Al₄CCl₆O in R3m, #160 by r²SCAN+rVV10 -> formation energy -1.07 eV/atom
MgAu2F8 in I422 by AK13 -> median energy of the optical transitions 6.599 eV
Ag₂AlCuSc₄ in R-3m, #166 by r2SCAN meta-GGA -> volume 19.2 Å³/atom
S₅Se₃Sn₂Zr₂ in P3m1, #156, external pressure of 8 GPa by HSE06+D3 -> calculated smallest direct gap 1.674 eV
HgK₂Se₄Sn in I-42m, #121 by HLE16 -> hole mass (harmonic mean over directions) 1.339 m_e
Fe₃Hf₄Zn in P4/mmm, #123 by GGA-PBEsol -> lowest optical phonon at the zone centre (negative if imaginary) 50.18 cm⁻¹
TaTe₈V₂W in Imm2, #44 by rVV10 -> volume 26.9 Å³/atom
Rb2PdH6 in Fm-3m, +1% biaxial strain in the (001) plane, other dimensions held by HSE06 hybrid DFT (remark: doubtful) -> mean electron effective mass 0.68 m_e
Ge₂Pd₃PtSi₂ in P4mm, #99 by MGGAC -> calculated band gap 0.00 eV
Br₂ILi in P6₃/mmc, #194 by PET-MAD-S 1.6+D3(BJ) (machine-learned potential) -> formation energy -1.11 eV/atom
ZrMnIrGe in F-43m by HSE06 hybrid DFT -> formation energy -0.27 eV/atom
CoSiW in F-43m, #216 by r2SCAN meta-GGA -> density of states within about 0.2 eV of the Fermi level 1.375 states/eV per atom, mean Fermi velocity 2.330 10⁵ m/s
Ni3Ti-type Pt₃Ti, strained +1.12% in shear between [0001] and [11-20] by PET-OMat-S (machine-learned potential) -> energy relative to the unstrained cell 0.505 meV/atom, shear stress 0.952 GPa
tungstia in P6₃22, #182, with the lattice vectors of TeO₃ by r2SCAN meta-GGA -> mean distance to the nearest neighbour 1.895 Å, mean distance from the W site to its 6 nearest neighbours 1.895 Å
F₆SnSr in R-3m, #166 by vdW-DF2 -> formation energy -3.24 eV/atom
HfMo3N4 in C2/m, -2% uniaxial strain along [001] by GGA-PBEsol -> density of states within about 0.2 eV of the Fermi level 0.361 states/eV per atom, energy relative to the unstrained cell 5.706 meV/atom, uniaxial stress, positive in tension -9.000 GPa